Computed values

- tetragonal HfO2:Si,Sn (P42/nmc, 6.25% Si and 6.25% Sn relative to all cations), cell and ions relaxed to zero stress, single Hf28Si2Sn2O64 SQS cell: hybrid DFT (HSE06) (remark: not checked against measurements; the tetragonal cell is distorted, and is tetragonal only on average) mean optical permittivity 4.27